With r2SCAN+rVV10, we obtain for B2 KCl (Pm-3m) a mean Bader basin volume (K) of 20.0 Å³ and a mean Bader basin volume (Cl) of 32.0 Å³. Calculations on hexagonal CuAs (P6₃/mmc) with DFT-r2SCAN yield a mean Bader basin volume (Cu) of 11.8 Å³ and a mean Bader basin volume (As) of 19.8 Å³. Calculations on rhombohedral La₇BiBr₁₂ (R-3m) with r2SCAN+rVV10 yield a mean Bader basin volume (La) of 24.0 Å³, a mean Bader basin volume (Bi) of 48.3 Å³ and a mean Bader basin volume (Br) of 32.2 Å³. With DFT-r2SCAN, we obtain for KBH4 (R-3m) a mean Bader basin volume (K) of 20.9 Å³, a mean Bader basin volume (B) of 4.2 Å³ and a mean Bader basin volume (H) of 11.5 Å³. Calculations on CrFePd14 (P4/mmm) with DFT-r2SCAN yield a mean Bader basin volume (Cr) of 10.4 Å³, a mean Bader basin volume (Fe) of 10.6 Å³ and a mean Bader basin volume (Pd) of 15.4 Å³. With DFT-r2SCAN, we obtain for hexagonal Hf₆RhGa₂ (P-62m) a mean Bader basin volume (Hf) of 17.7 Å³, a mean Bader basin volume (Rh) of 24.0 Å³ and a mean Bader basin volume (Ga) of 23.1 Å³. Calculations on trigonal RbKRuF₆ (P312) with DFT-r2SCAN yield a mean Bader basin volume (Rb) of 27.8 Å³, a mean Bader basin volume (K) of 19.6 Å³, a mean Bader basin volume (Ru) of 10.6 Å³ and a mean Bader basin volume (F) of 17.3 Å³. Calculations on rhombohedral Mg₇In₁₂Ga (R-3) with DFT-r2SCAN yield a mean Bader basin volume (Mg) of 8.1 Å³, a mean Bader basin volume (In) of 32.4 Å³ and a mean Bader basin volume (Ga) of 31.8 Å³. Calculations on monoclinic Co₂O(PO₄) (C2/c) with r2SCAN+U yield a mean Bader basin volume (Co) of 8.5 Å³, a mean Bader basin volume (P) of 2.8 Å³ and a mean Bader basin volume (O) of 13.3 Å³. With r2SCAN+rVV10, we obtain for triclinic C₁₅H₁₂N₆OPbS₂ (P-1) a mean Bader basin volume (Pb) of 23.0 Å³, a mean Bader basin volume (C) of 9.9 Å³, a mean Bader basin volume (O) of 15.2 Å³, a mean Bader basin volume (N) of 15.6 Å³, a mean Bader basin volume (H) of 5.7 Å³ and a mean Bader basin volume (S) of 32.4 Å³. Calculations on CdSnAsP (I212121) with r2SCAN+rVV10 yield a mean Bader basin volume (Cd) of 22.5 Å³, a mean Bader basin volume (Sn) of 23.7 Å³, a mean Bader basin volume (As) of 31.0 Å³ and a mean Bader basin volume (P) of 28.9 Å³. With DFT-r2SCAN, we obtain for monoclinic ZrTi₂Ni₂Pd₂As₄ (Pm) a mean Bader basin volume (Zr) of 13.9 Å³, a mean Bader basin volume (Ti) of 10.4 Å³, a mean Bader basin volume (Ni) of 12.6 Å³, a mean Bader basin volume (Pd) of 18.2 Å³ and a mean Bader basin volume (As) of 20.6 Å³. Calculations on monoclinic Y₆Sb₃As₂Te (C2/m) with r2SCAN+rVV10 yield a mean Bader basin volume (Y) of 16.4 Å³, a mean Bader basin volume (Sb) of 40.9 Å³, a mean Bader basin volume (As) of 35.7 Å³ and a mean Bader basin volume (Te) of 39.5 Å³. Calculations on Na2GeSiS4 (Pmn21) with DFT-r2SCAN yield a mean Bader basin volume (Na) of 9.9 Å³, a mean Bader basin volume (Ge) of 24.4 Å³, a mean Bader basin volume (Si) of 6.0 Å³ and a mean Bader basin volume (S) of 35.1 Å³. Calculations on rhombohedral YTi₆Sn₄ (R-3m) with DFT-r2SCAN yield a mean Bader basin volume (Y) of 16.6 Å³, a mean Bader basin volume (Ti) of 14.0 Å³ and a mean Bader basin volume (Sn) of 30.5 Å³. Calculations on Fr2TlInBr6 (Fm-3m) with r2SCAN+rVV10 yield a mean Bader basin volume (Fr) of 47.4 Å³, a mean Bader basin volume (Tl) of 28.4 Å³, a mean Bader basin volume (In) of 15.0 Å³ and a mean Bader basin volume (Br) of 40.5 Å³. With r2SCAN+rVV10, we obtain for C12H11ClN4O (P-1) a mean Bader basin volume (C) of 9.1 Å³, a mean Bader basin volume (H) of 5.8 Å³, a mean Bader basin volume (O) of 17.2 Å³, a mean Bader basin volume (N) of 15.3 Å³ and a mean Bader basin volume (Cl) of 28.2 Å³. Calculations on trigonal CsK₂Sc(PO₄)₂ (P-3m1) with DFT-r2SCAN yield a mean Bader basin volume (Cs) of 31.6 Å³, a mean Bader basin volume (K) of 18.1 Å³, a mean Bader basin volume (Sc) of 8.3 Å³, a mean Bader basin volume (P) of 2.7 Å³ and a mean Bader basin volume (O) of 15.6 Å³. With r2SCAN+rVV10, we obtain for tetragonal K₂AuBr₇ (I4/mmm) a mean Bader basin volume (K) of 27.8 Å³, a mean Bader basin volume (Au) of 18.9 Å³ and a mean Bader basin volume (Br) of 38.4 Å³. With DFT-r2SCAN, we obtain for ZrTi2Ge (Cmcm) a mean Bader basin volume (Zr) of 18.3 Å³, a mean Bader basin volume (Ti) of 15.1 Å³ and a mean Bader basin volume (Ge) of 24.2 Å³. With DFT-r2SCAN, we obtain for tetragonal TaPdGa (I4mm) a mean Bader basin volume (Ta) of 15.5 Å³, a mean Bader basin volume (Pd) of 17.3 Å³ and a mean Bader basin volume (Ga) of 13.5 Å³. With DFT-r2SCAN, we obtain for orthorhombic Hf₅Ru₆In (Immm) a mean Bader basin volume (Hf) of 12.7 Å³, a mean Bader basin volume (Ru) of 20.2 Å³ and a mean Bader basin volume (In) of 15.9 Å³. With DFT-r2SCAN, we obtain for monoclinic BaGa₂Si₂O₈ (C2/c) a mean Bader basin volume (Ba) of 25.8 Å³, a mean Bader basin volume (Ga) of 8.9 Å³, a mean Bader basin volume (Si) of 2.8 Å³ and a mean Bader basin volume (O) of 17.8 Å³. With DFT-r2SCAN, we obtain for Ca4IrGa3 (Pmm2) a mean Bader basin volume (Ca) of 15.8 Å³, a mean Bader basin volume (Ir) of 37.8 Å³ and a mean Bader basin volume (Ga) of 33.5 Å³. Calculations on orthorhombic Zr₃Ti₄As₄ (Immm) with DFT-r2SCAN yield a mean Bader basin volume (Zr) of 16.4 Å³, a mean Bader basin volume (Ti) of 12.6 Å³ and a mean Bader basin volume (As) of 24.0 Å³. With r2SCAN+rVV10, we obtain for monoclinic Tl₂TbBiSe₄ (P2/m) a mean Bader basin volume (Tl) of 30.5 Å³, a mean Bader basin volume (Tb) of 17.2 Å³, a mean Bader basin volume (Bi) of 23.6 Å³ and a mean Bader basin volume (Se) of 32.8 Å³. With DFT-r2SCAN, we obtain for orthorhombic Hf₆NbIr₅ (Cmmm) a mean Bader basin volume (Hf) of 12.9 Å³, a mean Bader basin volume (Nb) of 18.2 Å³ and a mean Bader basin volume (Ir) of 23.1 Å³. With r2SCAN+rVV10, we obtain for rhombohedral RaThP₂ (R-3m) a mean Bader basin volume (Ra) of 31.9 Å³, a mean Bader basin volume (Th) of 23.1 Å³ and a mean Bader basin volume (P) of 34.3 Å³. Calculations on monoclinic SrTiSiO₅ (C2/c) with DFT-r2SCAN yield a mean Bader basin volume (Sr) of 16.0 Å³, a mean Bader basin volume (Ti) of 6.9 Å³, a mean Bader basin volume (Si) of 2.9 Å³ and a mean Bader basin volume (O) of 14.3 Å³. With DFT-r2SCAN, we obtain for tetragonal Y₂Pt₃GaSi₄ (P-4m2) a mean Bader basin volume (Y) of 15.0 Å³, a mean Bader basin volume (Pt) of 25.1 Å³, a mean Bader basin volume (Ga) of 15.1 Å³ and a mean Bader basin volume (Si) of 13.0 Å³. With DFT-r2SCAN, we obtain for rhombohedral HfCu₈In₃ (R3m) a mean Bader basin volume (Hf) of 14.4 Å³, a mean Bader basin volume (Cu) of 13.2 Å³ and a mean Bader basin volume (In) of 18.0 Å³. With DFT-r2SCAN, we obtain for orthorhombic La₃Zn₉Ga₂ (Immm) a mean Bader basin volume (La) of 22.4 Å³, a mean Bader basin volume (Zn) of 18.5 Å³ and a mean Bader basin volume (Ga) of 20.5 Å³.